Computed values

1. BaSnO<sub>2</sub> [P2<sub>1</sub>/c]: HSE06 computed bandgap energy 2.15 eV
2. TiW2Re [Immm]: r2SCAN volumetric mass density 16.12 g/cm3, E<sub>hull</sub> (compound itself excluded from the hull) 28 meV per atom, atomization energy per atom 7.28 eV atom⁻¹, D(E<sub>F</sub>) 0.45 per eV per atom
3. L10 FePd [P4/mmm], face: (0 0 1): r2SCAN surface energy weighted by Wulff facet area fractions 1.90 J m⁻², proportion of the equilibrium particle surface occupied by the dominant facet type 44 %, flatness of the equilibrium crystal shape 1, elongation of the equilibrium crystal habit 1.039, degree of sphericity of the equilibrium crystal habit 0.96, formation energy at a particle size of 5 nm 0.085 eV atom⁻¹
4. RbRuS<sub>2</sub> [C2/c]: r2SCAN formation energy -0.80 eV atom⁻¹